Calculated properties

| compound | case | method | remark | result |
|---|---|---|---|---|
| amorphous mixed oxide of indium, gallium and zinc in the atomic proportions 1:3:2 | Zn atom (bonded to 4 O; 3.55 Å from the defect) at an O vacancy holding one H (charge +1; as H on metal; the missing O was bonded to 3 Ga; nearest metals Ga at 1.8 Å, Ga at 1.8 Å, Ga at 3.3 Å, Ga at 3.4 Å and Ga at 3.4 Å) | LAK on r²SCAN geometries | such values missed their lab check; a learned potential made the glass | ⁶⁷Zn C_Q 13.4 MHz |
| amorphous GaZnO_x (Ga/Zn = 1/5) | Zn atom (bonded to 4 O; 3.64 Å from the defect) at an O vacancy (charge +2; the missing O was bonded to 1 Ga and 2 Zn; nearest metals Zn at 2.0 Å, Zn at 2.7 Å, Ga at 2.7 Å, Zn at 2.8 Å and Zn at 3.0 Å) | HSE06 on r²SCAN geometries | such values missed their lab check; a learned potential made the glass; includes a lasting rearrangement of the glass; the sign means little, as η is near 1 | ⁶⁷Zn C_Q -12.2 MHz |
| amorphous In-Zn oxide (In:Zn = 1:1) | Zn atom (bonded to 4 O at 1.95 to 2.05 Å), defect-free, quenched sample 7 | HSE06 on r²SCAN geometries | such values missed their lab check; a learned potential made the glass; the sign means little, as η is near 1 | ⁶⁷Zn C_Q 17.2 MHz |
| amorphous mixed oxide of indium, gallium and zinc in the atomic proportions 2:1:3 | Zn atom (bonded to 4 O; 3.98 Å from the defect) at an O vacancy (charge 0; the missing O was bonded to 3 In and 1 Zn; nearest metals Zn at 1.9 Å, In at 1.9 Å, In at 2.1 Å, In at 2.3 Å and Ga at 3.3 Å) | LAK on r²SCAN geometries | such values missed their lab check; a learned potential made the glass | ⁶⁷Zn C_Q 20.8 MHz |
| amorphous GaZnO_x (Ga/Zn = 1/1) | Zn atom (bonded to 4 O at 1.93 to 2.03 Å), defect-free, quenched sample 6 | r²SCAN | such values missed their lab check; a learned potential made the glass | ⁶⁷Zn C_Q 25.3 MHz; electric field gradient asymmetry parameter 0.83 |
| amorphous GaZnO_x (Ga/Zn = 2/1) | Zn atom (bonded to 4 O; 3.82 Å from the defect) at interstitial H (charge -1; as a hydroxyl; nearest metals Ga at 2.3 Å, Zn at 2.4 Å, Ga at 2.5 Å, Ga at 2.5 Å and Zn at 2.7 Å) | LAK on r²SCAN geometries | such values missed their lab check; a learned potential made the glass; metals trap two of the electrons; includes a lasting rearrangement of the glass | ⁶⁷Zn C_Q -5.0 MHz |
| amorphous mixed oxide of indium, gallium and zinc in the atomic proportions 1:3:6 | Zn atom (bonded to 4 O; 3.93 Å from the defect) at an O vacancy holding one H (charge +1; as H on metal; the missing O was bonded to 1 Ga and 2 Zn; nearest metals Zn at 1.8 Å, Ga at 1.8 Å, Ga at 2.8 Å, Zn at 2.9 Å and Zn at 3.4 Å) | r²SCAN | such values missed their lab check; a learned potential made the glass | ⁶⁷Zn C_Q -24.4 MHz; electric field gradient asymmetry parameter 0.73 |
| amorphous In-Ga-Zn oxide (In:Ga:Zn = 2:1:1) | Zn atom (with a share of the trapped electrons; neighbours O at 1.93, 1.94 and 2.04 Å; nearest metal Zn at 2.83 Å; 1.55 Å from the defect) at an O vacancy (charge 0; the missing O was bonded to 3 In and 1 Zn; nearest metals Zn at 1.5 Å, In at 2.1 Å, In at 2.1 Å, In at 2.6 Å and In at 3.5 Å) | HSE06 on r²SCAN geometries | such values missed their lab check; a learned potential made the glass; it may ionize in a larger cell | ⁶⁷Zn C_Q -16.9 MHz; electric field gradient asymmetry parameter 0.69 |
| amorphous In-Ga-Zn oxide (In:Ga:Zn = 1:4:1) | Zn atom (bonded to 4 O; 3.74 Å from the defect) at an O vacancy with one H 3.1 Å away (charge -1; as H on metal; the missing O was bonded to 3 Ga; the metals nearest to the vacant site are Ga at 1.6 Å, Ga at 2.3 Å, Ga at 2.6 Å, Ga at 3.0 Å and Zn at 3.2 Å) | r²SCAN | such values missed their lab check; a learned potential made the glass; it may ionize in a larger cell; metals trap two of the electrons, and in HSE06 such forms are almost never as stable as charge +1; includes a lasting rearrangement of the glass | ⁶⁷Zn C_Q -29.2 MHz; electric field gradient asymmetry parameter 0.43 |
| amorphous GaZnO_x (Ga/Zn = 1/2) | Zn atom (bonded to 4 O; 3.38 Å from the defect) (the lower in coupling of 2 such) at an O vacancy holding one H (charge +1; as H on metal; the missing O was bonded to 1 Ga and 2 Zn; nearest metals Ga at 1.8 Å, Zn at 1.9 Å, Zn at 2.4 Å, Zn at 3.3 Å and Zn at 3.4 Å) | r²SCAN | such values missed their lab check; a learned potential made the glass | ⁶⁷Zn C_Q -16.7 MHz; electric field gradient asymmetry parameter 0.80 |
| amorphous In-Zn oxide (In:Zn = 1:2) | Zn atom (bonded to 4 O; 2.45 Å from the defect) at interstitial H (charge -1; as a hydroxyl; nearest metals Zn at 2.5 Å, Zn at 2.6 Å, Zn at 2.6 Å, In at 2.7 Å and In at 2.7 Å) | LAK on r²SCAN geometries | such values missed their lab check; a learned potential made the glass; it may ionize in a larger cell; metals trap two of the electrons, and in HSE06 such forms are almost never as stable as charge +1; includes a lasting rearrangement of the glass | ⁶⁷Zn C_Q 20.1 MHz |
| amorphous mixed oxide of indium, gallium and zinc in the atomic proportions 2:3:1 | Zn atom (bonded to 4 O; 4.00 Å from the defect) at interstitial H (charge -1; as H on metal; nearest metals Ga at 1.6 Å, Ga at 2.3 Å, Ga at 2.5 Å, Ga at 2.7 Å and Ga at 3.0 Å) | r²SCAN | such values missed their lab check; a learned potential made the glass; usually not the lowest form at this charge | ⁶⁷Zn C_Q 20.7 MHz; electric field gradient asymmetry parameter 0.85 |
| amorphous InZnO_x (In/Zn = 2/1) | Zn atom (bonded to 4 O; 3.24 Å from the defect) at an O vacancy holding two H (charge 0; as two H on metals; the missing O was bonded to 2 In and 2 Zn; nearest metals Zn at 2.1 Å, In at 2.3 Å, In at 2.5 Å, In at 3.0 Å and Zn at 3.3 Å) | HSE06 on r²SCAN geometries | such values missed their lab check; a learned potential made the glass; includes a lasting rearrangement of the glass; the sign means little, as η is near 1 | ⁶⁷Zn C_Q 9.3 MHz |
| amorphous InZnO_x (In/Zn = 1/5) | Zn atom (bonded to 4 O; 3.50 Å from the defect) at an O vacancy (charge +2; the missing O was bonded to 2 In and 2 Zn; nearest metals Zn at 2.3 Å, Zn at 2.4 Å, In at 2.4 Å, In at 2.7 Å and Zn at 2.9 Å) | r²SCAN | such values missed their lab check; a learned potential made the glass | ⁶⁷Zn C_Q 21.4 MHz; electric field gradient asymmetry parameter 0.58 |
| amorphous Ga-Zn oxide (Ga:Zn = 5:1) | Zn atom (bonded to 4 O; 3.76 Å from the defect) at an O vacancy with one H 2.1 Å away (charge -1; as H on metal; the missing O was bonded to 3 Ga; the metals nearest to the vacant site are Ga at 1.5 Å, Ga at 1.7 Å, Ga at 2.5 Å, Ga at 3.5 Å and Zn at 3.5 Å) | HSE06 on r²SCAN geometries | such values missed their lab check; a learned potential made the glass; metals trap two of the electrons | ⁶⁷Zn C_Q 28.8 MHz |
| amorphous In-Ga-Zn oxide (In:Ga:Zn = 2:1:2) | Zn atom (bonded to 4 O; 3.29 Å from the defect) at an O vacancy holding one H (charge -1; as H on metal; the missing O was bonded to 1 Ga and 3 Zn; nearest metals Zn at 1.7 Å, Ga at 2.1 Å, Zn at 2.5 Å, Zn at 2.8 Å and In at 2.8 Å) | LAK on r²SCAN geometries | such values missed their lab check; a learned potential made the glass; it may ionize in a larger cell; metals trap two of the electrons, and in HSE06 such forms are almost never as stable as charge +1 | ⁶⁷Zn C_Q -22.5 MHz |